{"formula": "(101) surface of α-cristobalite SiO2 with 4.9 Q³ silanols/nm²", "case": "band of the O-H stretch of hydrogen-bonded OH bonded to Si (one mode per cell) at the reacting site after the step O-MoCl4* + H2O → O-MoCl3(OH)* + HCl (earlier: MoCl5 binds at O-H and loses Cl as HCl), cell area 1.6 nm²", "xc": "rev-vdW-DF2", "remark": "not checked against measurements; the product may have lower forms", "infrared intensity (per cell, field normal to the surface) [km/mol]": 150}
{"formula": "bare Si(100), with buckled dimers (p(2×2))", "case": "band of the rock of CH3 bonded to Si (the highest in wavenumber of 3 such; 3 modes per cell) at the reacting site after the step SiMe3Cl → SiMe3* + Cl*, 1.2 nm² cell", "xc": "DFT (PBEsol)", "remark": "not checked against measurements; the product may have lower forms", "infrared intensity (per cell, field normal to the surface) [km/mol]": 68}
{"formula": "β-Si3N4(0001) with 6.0 NH2 and 6.0 NH per nm²", "case": "band of the wag of NH2 bonded to Hf and Si (the 2nd highest in wavenumber of 3 such; one mode per cell) at the reacting site before the step N-HfCl3* + NH3 → N-HfCl2(NH2)* + HCl (earlier: HfCl4 binds at N-H and loses Cl as HCl), 1.5 nm² cell", "xc": "rev-vdW-DF2", "remark": "not checked against measurements", "infrared intensity (per cell, field normal to the surface) [km/mol]": 22}
{"formula": "bare Ru(0001)", "case": "band of the twist of CH2 bonded to C and three Ru (mixed with the wag of CH2 bonded to C and three Ru; one mode per cell) at the reacting site before the step Et* + H* → C2H6 (earlier: C2H6 dissociates at a bond to H), 1.0 nm² cell", "xc": "DFT (PBEsol)", "remark": "not checked against measurements", "infrared intensity (per cell, field normal to the surface) [km/mol]": 1.1}